formula & space group & system & method & remark & result & experiment \\
\hline
HgO$_3$Sr$_2$ & R$\bar{3}$m & - & hybrid DFT (HSE06) & - & mean distance to the nearest neighbour 2.258 Å; lattice constant a 3.762 Å; lattice constant c 28.15 Å; mean distance from the Sr site to its 6 nearest neighbours 2.564 Å & - \\
C$_3$GeSi$_6$ & R3m & - & DFT (PBEsol) & - & calculated band gap 0.00 eV & - \\
NaRbSe & P4/nmm & - & MACE-MPA-0 (machine-learned potential) & - & bulk modulus 20 GPa & - \\
NiO$_3$Sn & R$\bar{3}$ & uniaxial strain ∥ [11$\bar{2}$0]: -2.25% & hybrid DFT (HSE06) & - & mean transverse strain 0.767 % & - \\
HgSe$_2$Te$_2$Zn$_3$ & Cm & - & hybrid DFT (HSE06) & - & volume 27.6 Å³ per atom & - \\
MgAg2SnS4 & I-42m & - & r²SCAN+D3(BJ) & - & volume 23.5 Å³ per atom & - \\
SeSi$_2$TeZr$_2$ & P4mm & - & DFT (PBEsol) & - & volume 19.6 Å³ per atom & - \\
Sn4SiGe3 & Cm & - & DFT (PBEsol) & without LO-TO splitting & top optical phonon 350 cm⁻¹ & - \\
Bi$_2$Se$_3$ & R$\bar{3}$c & - & HISS+SOC & - & calculated smallest direct gap 0.682 eV & Bi2Se3 (tetradymite, R-3m): band gap = 0.27 eV (298 K) \\
In2Ga2S3Se & P3m1 & - & HSE06+D3 & - & lattice constant a 3.759 Å; lattice constant c 16.42 Å; density 4.499 g/cm³; mean distance to the nearest neighbour 2.458 Å; shortest distance from Ga to its first shell of neighbours 2.381 Å; longest distance from Ga to its first shell of neighbours 2.459 Å & - \\
AlNi$_3$Zn$_3$ & R$\bar{3}$m & - & DFT (PBEsol) & - & shear modulus (Hill average) 51.85 GPa; Young's modulus (Hill average) 139.0 GPa; elastic constant C11 256.5 GPa; elastic constant C12 106.6 GPa; elastic constant C13 75.93 GPa; elastic constant C33 278.1 GPa & - \\
Ga$_2$MnSe$_4$ & I$\bar{4}$ & under biaxial strain of -1.2% in the (001) plane & DFT (PBEsol) & - & net moment 0.71 μB per atom & - \\
HfMo3N4 & I4/mmm & - & DFT (r2SCAN) & - & density of states within about 0.2 eV of the Fermi level 0.635 states/eV per atom & - \\
As$_3$Ga$_2$In$_4$P$_3$ & P3m1 & external pressure of 4 GPa & DFT-LDA & - & calculated smallest direct gap 0.160 eV & - \\
ScMo5 & C2/m & - & r²SCAN+D3(BJ) & - & volume 16.0 Å³ per atom & - \\
AlGa$_2$O$_6$Rb$_3$ & C2/m & - & DFT (r2SCAN) & without LO-TO splitting & top optical phonon 569 cm⁻¹ & - \\
SeTi$_2$ & P6$_3$/mmc & lattice parameters set to Ti$_2$Te values & hybrid DFT (HSE06) & without LO-TO splitting & top optical phonon 278 cm⁻¹ & - \\
Zn$_6$Zr & Fm$\bar{3}$m & - & MACE-MPA-0 (machine-learned potential) & - & longitudinal speed of sound in a polycrystal 4.410 km/s; transverse speed of sound in a polycrystal 2.288 km/s; elastic Debye temperature 287.9 K & - \\
CaHfSb & P4/nmm & - & DFT (r2SCAN) & - & resistivity times mean free path, ρλ (along c) 489.9 10⁻¹⁶ Ω m² & - \\
F$_6$HgMgRb$_2$ & Fm$\bar{3}$m & - & DFT-LDA & - & mean electron mass 0.54 electron masses & - \\
TiPtAu & I4mm & - & DFT (r2SCAN) & - & density of states within about 0.2 eV of the Fermi level 0.431 states/eV per atom; mean Fermi velocity 4.365 10⁵ m/s & - \\
Au$_2$BaGa$_2$ & I4/mmm & uniaxial strain ∥ [001]: +1.5% & HSE12 & - & volume 23.6 Å³ per atom & - \\
CPtV$_2$ & R3m & - & RPA@PBEsol & doubtful: it includes the strain energy of another functional's geometry & energy of formation -0.57 eV per atom & - \\
Cd$_2$Mg$_4$Se$_5$Te & P1 & ε = +2% along [001], all other strain components zero & DFT (r2SCAN) & - & energy relative to the unstrained cell 2.597 meV/atom; uniaxial stress, positive in tension 1.460 GPa & - \\